Simulation summary

Li4ZrPbO6 (C2) was studied in HSE06 hybrid DFT (remark: doubtful: it includes the strain energy of another functional's geometry), where its E_mix (ref. Li2ZrO3 and Li2PbO3, both C2/c) equals 16.09 meV atom⁻¹.